{"compound": "Si", "system": "O–S defect pair (O_i–S_Si), charge 0, atom: S with 3 Si at 2.20 to 2.65 Å and 1 O at 2.65 Å, part of the defect", "method": "HSE06 ΔSCF on r2SCAN geometries", "remark": "such values missed their lab check, which had only other elements; one k-point can split like atoms by about 0.3 eV; less sure, as charge may have moved towards the hole", "S 2p core-level shift with respect to S_Si in the 0 charge state [eV]": -0.87}
{"compound": "2H-WS2", "space_group": "P63/mmc", "system": "C on S's site next to a vacancy of W, 2H polytype, at the measured lattice, charge -2, atom: S with 1 C at 1.79 Å and 2 W at 2.42 to 2.43 Å, 1.8 Å from the defect", "method": "HSE06 ΔSCF on r2SCAN geometries", "remark": "such values missed their lab check, which had only other elements", "S 2p XPS chemical shift relative to the defect-free host [eV]": -0.19}
{"compound": "ZnO", "system": "H–S defect pair (H_i–S_O), charge +1, atom: S with 4 Zn at 2.22 to 2.31 Å, part of the defect", "method": "r2SCAN ΔSCF", "remark": "such values missed their lab check, which had only other elements", "S 2p core-level shift with respect to S_O in the 0 charge state [eV]": 0.70, "initial-state component of the S 2p XPS chemical shift, referenced to sulfur substituting for oxygen in the 0 charge state [eV]": 0.73, "final-state relaxation contribution to the S 2p BE shift (reference: S on the O sublattice at charge 0) [eV]": -0.03}
{"compound": "quartz (SiO2)", "space_group": "P3221", "system": "S–Al defect pair (S_O–Al_Si), charge -1, atom: S with 1 Si at 2.03 Å and 1 Al at 2.21 Å, part of the defect", "method": "r2SCAN ΔSCF", "remark": "such values missed their lab check, which had only other elements", "S 2p core-level shift with respect to S_O in the 0 charge state [eV]": -1.79, "initial-state component of the S 2p XPS chemical shift, referenced to sulfur substituting for oxygen in the 0 charge state [eV]": -1.76, "final-state relaxation contribution to the S 2p BE shift (reference: S on the O sublattice at charge 0) [eV]": -0.03}
{"compound": "Ge", "system": "H–S defect pair (H_i–S_Ge), at the measured lattice, charge +1, atom: S with 3 Ge at 2.39 Å, part of the defect", "method": "PBEsol ΔSCF on r2SCAN geometries", "remark": "such values missed their lab check, which had only other elements; one k-point can split like atoms by about 0.3 eV; less sure, as charge may have moved towards the hole", "S 2p core-level shift with respect to S_Ge in the 0 charge state [eV]": 0.17}
{"compound": "2H-MoS2", "space_group": "P63/mmc", "system": "C substitutional on S, 2H polytype, at the measured lattice, charge -2, atom: S with 3 Mo at 2.42 Å and 1 C at 2.76 Å, 2.8 Å from the defect", "method": "HSE06 ΔSCF on r2SCAN geometries", "remark": "such values missed their lab check, which had only other elements", "S 2p XPS chemical shift relative to the defect-free host [eV]": -1.19}
{"compound": "zinc-blende SiGe", "space_group": "F-43m", "system": "S on Si's site, an ordered alloy, charge +2, atom: S with 4 Ge at 2.50 to 2.52 Å, part of the defect", "method": "HSE06 ΔSCF on r2SCAN geometries", "remark": "such values missed their lab check, which had only other elements; one k-point can split like atoms by about 0.3 eV; less sure, as charge may have moved towards the hole", "S 2p core-level shift with respect to S_Si in the 0 charge state [eV]": 1.33}
{"compound": "monoclinic HfO2", "space_group": "P21/c", "system": "vacancy–S defect pair (V_O–S_O), charge 0, on the O site with 3 Hf at 2.04 to 2.14 Å, atom: S with 5 Hf at 2.36 to 3.21 Å and 7 O at 2.68 to 2.96 Å, part of the defect", "method": "PBEsol ΔSCF on r2SCAN geometries", "remark": "such values missed their lab check, which had only other elements", "S 2p core-level shift with respect to S_O in the 0 charge state [eV]": 0.10}
{"compound": "monoclinic ZrO2", "space_group": "P21/c", "system": "S on O's site, charge +2, on the O site with 3 Zr at 2.05 to 2.16 Å, atom: S with 1 O at 1.70 Å and 4 Zr at 2.52 to 3.33 Å, part of the defect", "method": "HSE06 ΔSCF on r2SCAN geometries", "remark": "such values missed their lab check, which had only other elements", "S 2p core-level shift with respect to S_O in the 0 charge state [eV]": 3.19}
{"compound": "β-Ga2O3", "system": "vacancy–S defect pair (V_O–S_O), charge 0, on the O site with 3 Ga at 1.84 to 1.94 Å, atom: S with 3 Ga at 2.23 to 2.27 Å and 4 O at 2.84 to 2.87 Å, part of the defect", "method": "HSE06 ΔSCF on r2SCAN geometries", "remark": "such values missed their lab check, which had only other elements", "S 2p core-level shift with respect to S_O in the 0 charge state [eV]": -0.35}
{"compound": "GaN", "system": "N–S defect pair (N_i–S_N), charge 0, atom: S with 1 N at 1.64 Å and 2 Ga at 2.15 to 2.16 Å, part of the defect", "method": "PBEsol ΔSCF on r2SCAN geometries", "remark": "such values missed their lab check, which had only other elements", "S 2p core-level shift with respect to S_N in the +1 charge state [eV]": -0.58}
{"compound": "single-layer MoS2 with an amorphous HfO2 overlayer", "system": "S atom (bonded to 3 Mo at 2.38 to 2.41 Å and 1 Hf at 2.92 Å; 1.5 Å into the monolayer MoS2 from the interface) in a stack", "method": "r2SCAN ΔSCF on HSE06+D3(BJ) geometries", "remark": "atoms' shifts narrowly missed their lab check; one small model of the interface", "core-level S 2p binding-energy shift (relative to the mean line inside the monolayer MoS2) [eV]": 0.31}
{"compound": "β-Si3N4", "space_group": "P63/m", "system": "S substitutional on N, charge -3, on the N site with 3 Si at 1.73 to 1.74 Å, atom: S with 2 Si at 2.20 to 2.27 Å and 4 N at 2.64 to 2.81 Å, part of the defect", "method": "PBEsol ΔSCF on r2SCAN geometries", "remark": "such values missed their lab check, which had only other elements", "S 2p core-level shift with respect to S_N in the +1 charge state [eV]": -4.65}